Simulation summary

Compound & Case & Method & Remark & Calculated mean energy of the second-lowest Bi p level in the gap (above the valence band edge) [eV] & Calculated bottom of the second-lowest Bi p level in the gap (above the valence band edge) [eV] & Calculated top of the second-lowest Bi p level in the gap (above the valence band edge) [eV] & Filling of the second-lowest Bi p level in the gap [%] & Share on Bi of the second-lowest Bi p level in the gap [%] \\
\hline
P63mc AlN containing 1.3×10²¹ cm⁻³ of Bi_N substitutional defects (2.78% of N sites) & periodic neutral impurities, r2SCAN lattice of the undoped host, spin-orbit coupling neglected & HSE06 on r2SCAN geometries & not checked against measurements & 2.39 & 2.32 & 2.50 & 100 & 45 \\